first transition state for hydrolysis of the Ge-O bond of the GeO2 cluster model Ge(OH)3-OGeH3 in aqueous solution, 3 further explicit waters, in pure water, associative path; at this point: Ge-O forms by B3LYP-D4/C-PCM → Ge-O bond distance (bond to the leaving group) 1.771 Å, absolute value of the imaginary frequency 86 cm^-1, internuclear distance of the nascent Ge–O bond 2.424 Å, angle of the bond being formed to the leaving-group bond 82 °